Simulation summary

r2SCAN predicts that TaMoCN in Pmm2 has a mean atomic volume of 11 A^3/atom.

r2SCAN predicts that Ti3C2H in P-3m1 has a mean atomic volume of 10 A^3/atom.